Pt2GeSi in P2_1/m, +1.12% shear strain between [010] and [001] / DFT (LDA) / computed energy band gap: 0.00 eV